With HSE06, we obtain for Cs2S6O19 (#2) a calculated smallest direct gap of 6.93 eV. With r²SCAN+rVV10, we obtain for CdZnTeSe (#160) a magnetic moment of 0.00 μB/atom. Calculations on CsCu3Ge4Si3S12 (P-43n) with HSE06 yield a calculated Eg of 3.09 eV. With r²SCAN+rVV10, we obtain for the (01-12) surface of NaAgAl2O4 (P-3m1) an ionisation energy of 4.78 eV. Calculations on LaCuTe2 (P21/c) with r²SCAN+rVV10 yield a volume of 27.7 Å^3/atom. Calculations on Hg3BeTe4 (P-43m) with r2SCAN yield an ε_elec from r2SCAN of 11.56. With r²SCAN+rVV10, we obtain for NbO (#221) a calculated density of 7.28 g/cm³, a formation energy ΔEcp relative to the most competing phases of -49 meV per atom, a cohesive energy per atom of 7.07 eV per atom and a density of states at the Fermi energy of 0.35 per eV per atom. Measurements on it find a density of 7.3 g/cm³ (X-ray) and a cohesive energy of 7.3 eV per atom (heat of atomization of crystalline solid). Calculations on the (130) HfTi2AlN surface (#63) with r2SCAN yield a vacuum work function of 3.86 eV. Calculations on MgHfSe3 (#70) with r²SCAN+rVV10 yield a calculated density of 6.15 g/cm³, a formation energy ΔEcp relative to the most competing phases of 42 meV per atom and a cohesive energy per atom of 4.80 eV per atom. With r2SCAN, we obtain for Lu2Y3Ge5 (Cmcm) a volume of 22.0 Å^3/atom. With r2SCAN, we obtain for La2N3 (#63) (remark: the magnetic order is undecided) a magnetic moment of 0.09 μB/atom. With HSE06, we obtain for BaTh2N3F (#62) a calculated Eg of 2.62 eV. Calculations on the H interstitial (H_{i}) in LuOs2SiC (#63) with r2SCAN yield a binding energy Eb of one inserted H atom of -0.57 eV, a partial atomic volume of a single added H atom of 1.8 Å3 and a ΔM_tot of the cell on adding one H atom of 0.00 μ_B. Calculations on ZnSiN2 (P-4m2) with r2SCAN yield a magnetic moment of 0.00 μB/atom. Calculations on Ti2Fe4GeSi (#123) with PBEsol yield a G of 149 GPa and an elastic modulus (E) of 371 GPa. With r²SCAN+rVV10, we obtain for TaNbO5 (#8) an electron Fröhlich coupling constant α of 1.96, a binding energy of the large electron polaron of 171.2 meV, a large-polaron mass m_pol (electrons) of 1.004 m_0, a hole Fröhlich coupling constant α of 4.10, a hole Fröhlich polaron binding energy E_pol of 369.9 meV and a static relative permittivity εs entering the polaron model of 26.0. With r2SCAN, we obtain for K8Sn4(AsO3)(AsO4)7 (#143) (ISPIN = 1) a formation energy per atom of -1.72 eV per atom. With r2SCAN, we obtain for CaLaCuGaO5 (Cm) a volume of 13.0 Å^3/atom. Calculations on V8GeSi9As6 (#8) with r2SCAN yield a magnetic moment of 0.00 μB/atom. With r2SCAN, we obtain for the (100) surface of Ti3TaN4 (Pm-3m) a surface energy σ of 1.52 J m⁻². With r²SCAN+rVV10, against HSE06's band edges, we obtain for P on S's site in Mg9W12(OH)2S24Br16 (P3) an acceptor CTL w.r.t. VBM of 0.42 eV, an energy separation between the deepest defect level and the nearest band edge of 0.42 eV and a classical capture barrier of 11.39 eV. Calculations on Hf3TaSi4As4 (#99) with r2SCAN yield an incompressibility of 141 GPa. Calculations on CaFe4B4 (P42/n) with r2SCAN yield a highest magnetic moment on any atom of 1.82 μ_B, a saturation magnetization of 0.00 T, an absolute value of the spin polarization at EF of 0.00 % and an energy of the lowest non-ferromagnetic order relative to the ferromagnetic state of -99 meV per magnetic atom. Calculations on SnH6C2P2O6 (#148) with r²SCAN+rVV10 yield a calculated density of 2.50 g/cm³, a formation energy ΔEcp relative to the most competing phases of -7 meV per atom and a cohesive energy per atom of 4.63 eV per atom.